Simulation summary

r²SCAN predicts that zinc at an interstitial site (Zn_i) in zinc-blende InAs (in the q = +2 charge state) (remark: the host's gap nearly or wholly closes in this functional) has a Zn–As stretching force constant for the 4 nearest As neighbors of 1.6 eV/Å², a Zn–In stretching force constant for the 3 nearest In neighbors of 1.2 eV/Å² and a Zn–In stretching force constant for the 4th to 6th nearest In atoms of 1.2 eV/Å².